Calculated properties

At the r2SCAN+rVV10 level, Si0.09C0.54H0.37 glass (2.378 g/cm3) (remark: a learned potential made the glass; the glass is under strong stress; this method failed its lab check; its conductivities tend to be low) shows a Allen-Feldman thermal conductivity (600 K) of 1.49 W/(m K).
At the r2SCAN+rVV10 level, In2O3-SiO2 glass (molar ratio 73.9:26.1) (remark: a learned potential made the glass; this method failed its lab check; its conductivities tend to be low) shows a Allen-Feldman thermal conductivity (100 K) of 0.412 W/(m K), a Allen-Feldman thermal conductivity (150 K) of 0.535 W/(m K), a Allen-Feldman thermal conductivity (200 K) of 0.618 W/(m K), a Allen-Feldman thermal conductivity (250 K) of 0.674 W/(m K), a Allen-Feldman thermal conductivity (400 K) of 0.759 W/(m K) and a Allen-Feldman thermal conductivity (500 K) of 0.784 W/(m K).
At the r2SCAN+rVV10 level, SiO2-B2O3-ZrO2 glass (molar ratio 69.3:11.7:19) (remark: a learned potential made the glass; this method failed its lab check; its conductivities tend to be low) shows a Allen-Feldman thermal conductivity (600 K) of 0.869 W/(m K).
At the r2SCAN+rVV10 level, amorphous Al56Zr39Hf5 oxide (remark: a learned potential made the glass; this method failed its lab check; its conductivities tend to be low) shows a Allen-Feldman thermal conductivity (100 K) of 0.442 W/(m K), a Allen-Feldman thermal conductivity (150 K) of 0.665 W/(m K), a Allen-Feldman thermal conductivity (200 K) of 0.836 W/(m K), a Allen-Feldman thermal conductivity (250 K) of 0.963 W/(m K), a Allen-Feldman thermal conductivity (400 K) of 1.17 W/(m K) and a Allen-Feldman thermal conductivity (500 K) of 1.24 W/(m K).